First-principles data

Crystal; Space group; Functional; Electron mass m* in the basal (ab) plane [mₑ]; c-axis electron effective mass [mₑ]
RbKCdF4; No. 107; r2SCAN; 0.52; 0.59